Computed values

PBEsol ΔSCF on r2SCAN+rVV10 geometries run on bare NiSi(010), in the setting Pnma, whose b is the shortest axis, C atom (bonded to N and 3 C) of intact adsorbed Ta(NtBu)(NEt2)3, coverage 0.44 per nm² (remark: its lab check passed, but had no case like this; the thin slab distorts; the surface is metastable, as it has a lower form; the hole is probably overscreened in this small cell; a charge-transfer final state, so the main line may lie higher) finished: EB(C 1s) (EF = 0, calibrated to one experimental line) = 286.70 eV
HSE06 ΔSCF on r2SCAN+rVV10 geometries run on a-Al2O3 (7.2 F/nm²), C atom (bonded to H and 2 C; one of 3 alike) of intact adsorbed MgCp2, coverage 0.90 per nm² (remark: its lab check passed, but had no case like this; one small patch, and a learned potential made the glass; the surface is metastable, as it has a lower form; partly dissociated, with a bond stretched by over 18%; a bond of the surface opens) finished: C 1s BE (vs. E_vac of the adsorbate-free surface, one-point calibration to experiment) = 290.82 eV
PBEsol ΔSCF on r2SCAN+rVV10 geometries run on pristine (10-10) facet of β-phase Si3N4, C atom (bonded to 3 H and N; one of 2 alike) of intact adsorbed SiMe3(NMe2), coverage 0.76 per nm² (remark: its lab check passed, but had no case like this; a bond of the surface opens) finished: C 1s BE (vs. E_vac of the adsorbate-free surface, one-point calibration to experiment) = 292.16 eV
r2SCAN ΔSCF on r2SCAN+rVV10 geometries run on clean GaN(10-10), C atom (bonded to H, O and 2 C) of intact adsorbed iPrOH, coverage 1.01 per nm² (remark: its lab check passed, but had no case like this; at best metastable, as a reacted form is lower) finished: C 1s BE (vs. E_vac of the adsorbate-free surface, one-point calibration to experiment) = 291.75 eV
RPBE ΔSCF on r2SCAN+rVV10 geometries run on clean NiAl(110), C atom (bonded to 2 C and O) of intact adsorbed phenol, coverage 1.08 per nm² (remark: its lab check passed, but had no case like this) finished: EB(C 1s) (EF = 0, calibrated to one experimental line) = 286.24 eV
r2SCAN ΔSCF on r2SCAN+rVV10 geometries run on hydroxylated monoclinic HfO2(-111), with 2.3 terminal OH and 2.3 bridging OH per nm², C atom (bonded to H and 2 C) of intact adsorbed 2,2,6,6-tetramethyl-3,5-heptanedione (enol), coverage 0.57 per nm² (remark: its lab check passed, but had no case like this; at best metastable, as a reacted form is lower) finished: C 1s BE (vs. E_vac of the adsorbate-free surface, one-point calibration to experiment) = 289.94 eV
PBEsol ΔSCF on r2SCAN+rVV10 geometries run on Ru(0001)-p(2×2)-O (θ = 1/4, hcp sites), C atom (in a molecule with no bond to the surface; bonded to 3 H and Si; 1.5 Å above the adsorbate-free surface's top heavy atom) of intact adsorbed SiMe3(OMe), coverage 0.99 per nm² (remark: its lab check passed, but had no case like this) finished: EB(C 1s) (EF = 0, calibrated to one experimental line) = 283.80 eV
PBEsol ΔSCF on r2SCAN+rVV10 geometries run on clean Ge(100)-p(2×2) surface with asymmetric dimers, C atom (bonded to H, 2 C and Mg; C-C 1.42 Å, C-Mg 2.33 Å; one of 5 alike) of intact adsorbed MgCp2, coverage 0.78 per nm² (remark: its lab check passed, but had no case like this; partly dissociated, with a bond stretched by over 18%) finished: C 1s BE (vs. E_vac of the adsorbate-free surface, one-point calibration to experiment) = 289.25 eV
PBEsol ΔSCF on r2SCAN+rVV10 geometries run on OH/H-terminated Si(100)-(2×1) (one of each per dimer, all OH on the same side of the dimer row), C atom (in a molecule with no bond to the surface; bonded to 3 H and S) of intact adsorbed MeSO3H, coverage 0.85 per nm² (remark: its lab check passed, but had no case like this; the surface is metastable, as it has a lower form; at best metastable, as a reacted form is lower) finished: C 1s BE (vs. E_vac of the adsorbate-free surface, one-point calibration to experiment) = 290.95 eV
r2SCAN ΔSCF on r2SCAN+rVV10 geometries run on bare diamond(100) with an (2×1) reconstruction of symmetric dimers, surface C atom (bonded to 3 C, and to Mo of the adsorbate; level with the adsorbate-free surface's top heavy atom; one of 2 alike) beside intact adsorbed MoO2Cl2, coverage 0.99 per nm² (remark: its lab check passed, but had no case like this; partly dissociated, with a bond stretched by over 18%) finished: C 1s BE (vs. E_vac of the adsorbate-free surface, one-point calibration to experiment) = 289.71 eV, ΔBE(C 1s) vs. the substrate peak = -1.24 eV, initial-state contribution to the C 1s core-level shift relative to the substrate peak = -0.87 eV, final-state term of ΔEB(C 1s) relative to the substrate peak = -0.37 eV
r2SCAN ΔSCF on r2SCAN+rVV10 geometries run on amorphous InGaZnO4 surface with OH at an areal density of 6.9 nm⁻², C atom (in C4H12N2Zr; bonded to 3 H and N; one of 4 alike) of the adsorbed product of the step O-H* + O-Zr(NMe2)3* → (O)2Zr(NMe2)2* + HNMe2 (earlier: Zr(NMe2)4 binds at O-H and loses NMe2 as HNMe2), coverage 0.86 per nm² (remark: its lab check passed, but had no case like this; one small patch, and a learned potential made the glass; the surface is metastable, as it has a lower form; the product may have lower forms) finished: C 1s BE (vs. E_vac of the adsorbate-free surface, one-point calibration to experiment) = 290.08 eV
r2SCAN ΔSCF on r2SCAN+rVV10 geometries run on pristine (010) facet of β-phase Ga2O3, C atom (in C4H10AlO; bonded to 3 H and C; 2.6 Å above the adsorbate-free surface's top heavy atom) of reacted AlMe2(OiPr) (split into C4H10AlO (on Ga and O) and CH3 (on Ga)), coverage 0.73 per nm² (remark: its lab check passed, but had no case like this; the surface is metastable, as it has a lower form; other products may be lower) finished: C 1s BE (vs. E_vac of the adsorbate-free surface, one-point calibration to experiment) = 290.31 eV
HSE06 ΔSCF on r2SCAN+rVV10 geometries run on fluorinated anatase TiO2(101) bearing F at 5.2 terminal and 5.2 bridging sites per nm², C atom (bonded to 3 H and C; C-C 1.48 Å) of intact adsorbed acetylacetone (enol), coverage 0.86 per nm² (remark: its lab check passed, but had no case like this; a bond of the surface opens) finished: C 1s BE (vs. E_vac of the adsorbate-free surface, one-point calibration to experiment) = 292.25 eV
r2SCAN ΔSCF on r2SCAN+rVV10 geometries run on bare Pd(111), C atom (in C6H18N3Ti; bonded to 3 H and N; one of 6 alike) of the adsorbed product of the step Ti(NMe2)4 → Ti(NMe2)3* + NMe2*, coverage 0.95 per nm² (remark: its lab check passed, but had no case like this; the product may have lower forms) finished: EB(C 1s) (EF = 0, calibrated to one experimental line) = 285.29 eV
HSE06 ΔSCF on r2SCAN+rVV10 geometries run on amorphous Ta2O5 with 4.7 OH per nm², C atom (in C4H10Al; bonded to 3 H and C; C-C 1.54 Å) of the adsorbed product of the step O-H* + AlEt3 → O-AlEt2* + C2H6, coverage 0.79 per nm² (remark: its lab check passed, but had no case like this; one small patch, and a learned potential made the glass; the surface is metastable, as it has a lower form; the product may have lower forms) finished: C 1s BE (vs. E_vac of the adsorbate-free surface, one-point calibration to experiment) = 288.73 eV
r2SCAN ΔSCF on r2SCAN+rVV10 geometries run on am-SiO2 with a surface concentration of 4.1 Si-CH3 moieties per nm², C atom (in C12H28HfO4; bonded to 3 H and C; one of 8 alike) of reacted Hf(OiPr)4 (split into C9H21HfO3 (on O) and C3H7O (on Si)), coverage 0.34 per nm² (remark: its lab check passed, but had no case like this; one small patch, and a learned potential made the glass; other products may be lower) finished: C 1s BE (vs. E_vac of the adsorbate-free surface, one-point calibration to experiment) = 289.92 eV
r2SCAN ΔSCF on r2SCAN+rVV10 geometries run on adsorbate-free Cu (100) facet, C atom (in C2H5; bonded to 2 H and C, and to 2 Cu of the surface) of the adsorbed product of the step ZnEt2 → ZnEt* + Et*, coverage 0.99 per nm² (remark: its lab check passed, but had no case like this; the product may have lower forms) finished: EB(C 1s) (EF = 0, calibrated to one experimental line) = 283.40 eV
r2SCAN ΔSCF on r2SCAN+rVV10 geometries run on bare Ti(0001), C atom (in C2H3O; bonded to 3 H and C) of reacted acetic acid (split into C2H3O (on Ti) and OH (on Ti)), coverage 0.84 per nm² (remark: its lab check passed, but had no case like this; other products may be lower) finished: EB(C 1s) (EF = 0, calibrated to one experimental line) = 285.02 eV
HSE06 ΔSCF on r2SCAN+rVV10 geometries run on AlN(0001) with a 3:4 ratio of adsorbed F to top-layer Al, C atom (bonded to 3 H and In; C-In 2.11 Å) of intact adsorbed InMe3, coverage 1.00 per nm² (remark: its lab check passed, but had no case like this; the slab has an unscreened polarization field; partly dissociated, with a bond stretched by over 18%; the slab's own field lowers the top's lines by roughly 0.55 eV against the substrate's; at best metastable, as a reacted form is lower; a bond of the surface opens) finished: C 1s BE (vs. E_vac of the adsorbate-free surface, one-point calibration to experiment) = 290.74 eV
r2SCAN ΔSCF on r2SCAN+rVV10 geometries run on adsorbate-free Ta (110) facet, C atom (in C3H9Si; bonded to 3 H and Si, and to Ta of the surface; one of 2 alike) of reacted SiMe3Cl (split into C3H9Si (on Ta) and Cl (on Ta)), coverage 0.81 per nm² (remark: its lab check passed, but had no case like this; other products may be lower) finished: EB(C 1s) (EF = 0, calibrated to one experimental line) = 283.91 eV
PBEsol ΔSCF on r2SCAN+rVV10 geometries run on adsorbate-free Co (0001) facet, C atom (bonded to H, 2 C and Pt) of intact adsorbed Pt(MeCp)Me3, coverage 1.19 per nm² (remark: its lab check passed, but had no case like this; at best metastable, as a reacted form is lower) finished: EB(C 1s) (EF = 0, calibrated to one experimental line) = 284.82 eV
r2SCAN ΔSCF on r2SCAN+rVV10 geometries run on adsorbate-free W (110) facet, C atom (in C2H4; bonded to 2 H and C, and to 3 W of the surface) of the adsorbed product of the step Et* → CH2=CH2* + H* (earlier: Et is adsorbed alone), coverage 0.88 per nm² (remark: its lab check passed, but had no case like this; the product may have lower forms) finished: EB(C 1s) (EF = 0, calibrated to one experimental line) = 284.58 eV
HSE06 ΔSCF on r2SCAN+rVV10 geometries run on hydroxylated bixbyite In2O3(111) substrate with 3.4 × 10¹⁴ bridging OH groups/cm², C atom (in C2F3O2; bonded to 2 O and C) of the adsorbed product of the step OH* + CF3COOH → O2CCF3* + H2O, coverage 0.56 per nm² (remark: its lab check passed, but had no case like this; the product may have lower forms; less sure, as electrons probably drifted into a level that the hole pulls down) finished: C 1s BE (vs. E_vac of the adsorbate-free surface, one-point calibration to experiment) = 293.79 eV
PBEsol ΔSCF on r2SCAN+rVV10 geometries run on hydroxylated rutile SnO2(110) with 4.7 terminal and 4.7 bridging OH per nm², C atom (in CH3O3S; bonded to 3 H and S) of the adsorbed product of the step OH* + MeSO3H → O3SMe* + H2O, coverage 0.78 per nm² (remark: its lab check passed, but had no case like this; the product may have lower forms) finished: C 1s BE (vs. E_vac of the adsorbate-free surface, one-point calibration to experiment) = 290.55 eV
PBEsol ΔSCF on r2SCAN+rVV10 geometries run on wurtzite ZnO(10-10) face after fluorination to 11.9 F atoms per nm², C atom (in C2H6In; bonded to 3 H and In; C-In 2.13 Å) of reacted InMe3 (split into C2H6In (on F and O) and CH3 (on Zn)), coverage 0.75 per nm² (remark: its lab check passed, but had no case like this; the surface is metastable, as it has a lower form; other products may be lower) finished: C 1s BE (vs. E_vac of the adsorbate-free surface, one-point calibration to experiment) = 289.92 eV
RPBE ΔSCF on r2SCAN+rVV10 geometries run on bare TiN(100), C atom (bonded to O and S, and to N of the surface) of intact adsorbed COS, coverage 0.86 per nm² (remark: its lab check passed, but had no case like this) finished: EB(C 1s) (EF = 0, calibrated to one experimental line) = 286.76 eV